Simulation summary

Calculations on a 2D sheet of ordered HfPtSe1.5S2.5 with DFT (PBEsol) yield an ionisation energy of 5.64 eV.

With HSE03, we obtain for a 2D sheet of GeTe an ionisation energy of 4.11 eV.

Calculations on a 2D sheet of Cr2F3Cl3 with HSE03 (remark: doubtful) yield an ionisation energy of 8.03 eV.

Calculations on a 2D sheet of BiGe2SbS5 (biaxial in-plane strain ε = +0.75%) with PW91 (remark: doubtful) yield an ionisation energy of 5.55 eV.